First-principles data

With PET-MAD-S 1.6 (machine-learned potential), we obtain for CaMoN₂ [P6₃/mmc] a formation enthalpy of -1.10 eV per atom. With PET-OMat-S (machine-learned potential), we obtain for Cu2SiTeS2 [Cc] a formation enthalpy of -0.26 eV per atom. Calculations on AgTaF₆ [P4₂/mcm] with DFT-PBEsol yield a formation enthalpy of -2.68 eV per atom. With DFT (LDA), we obtain for HgPbSn2Te4 [P2/m] a formation enthalpy of -0.23 eV per atom. Calculations on BaIn₂TeSe₃ [C2] with r2SCAN+SOC yield a formation enthalpy of -1.16 eV per atom. With DFT-PBEsol, we obtain for Mg5STe4 [I-4m2] a formation enthalpy of -0.92 eV per atom. With DFT-HSE06, we obtain for ZnCo₂In [P4/mmm] a formation enthalpy of 0.37 eV per atom. With DFT-PBEsol, we obtain for HfPdCoSi₂ [I-4m2] a formation enthalpy of -0.74 eV per atom. Calculations on TiRu2CN2 [P-3m1] with PET-OMAD-S (machine-learned potential) yield a formation enthalpy of -0.21 eV per atom. With DFT-HSE06, we obtain for Ag₃AuO₂ [R-3m] a formation enthalpy of -0.09 eV per atom. With PET-OMat-S (machine-learned potential), we obtain for YNi₂GeP [I4mm] a formation enthalpy of -0.87 eV per atom. Calculations on Au₅Tl [Cmmm] with DFT-PBEsol yield a formation enthalpy of 0.06 eV per atom. With SevenNet-l3i5 (machine-learned potential), we obtain for Ba5SrO2Se4 [C2/m] a formation enthalpy of -2.14 eV per atom. Calculations on ScAlGe [Cmcm] with DFT-PBEsol yield a formation enthalpy of -0.65 eV per atom. With DFT-HSE06, we obtain for Pt2AgAu5 [I4/mmm] a formation enthalpy of -0.01 eV per atom. With DFT (LDA), we obtain for BaCuSn [P6₃/mmc] a formation enthalpy of -0.39 eV per atom. With DFT-r2SCAN, we obtain for ZrGe₅Ta₂C₂ [I4/mmm] a formation enthalpy of 0.86 eV per atom. Calculations on Ba₂Li₃Ge [R-3m] with SCAN+rVV10 (remark: doubtful: it relaxed to a cell whose proportions differ from the given one's by over 8%) yield a formation enthalpy of -0.14 eV per atom. With DFT-r2SCAN, we obtain for YAgTe₂ [P-42₁m] a formation enthalpy of -1.11 eV per atom. Calculations on Cs₂LiInCl₆ [P-3m1] with DFT (LDA) (remark: doubtful: it includes the strain energy of another functional's geometry) yield a formation enthalpy of -1.86 eV per atom. With DFT-HSE06, we obtain for Zr₃FeRh₂ [P4/mmm] (remark: doubtful) a formation enthalpy of -0.66 eV per atom. Calculations on Ag₂HSeI [P2₁/m] with DFT-r2SCAN yield a formation enthalpy of -0.21 eV per atom. With DFT-HSE06, we obtain for YPO₂S [P3m1] a formation enthalpy of -1.77 eV per atom. With DFT-HSE06, we obtain for Ti₂WRu [Fm-3m] a formation enthalpy of -0.30 eV per atom.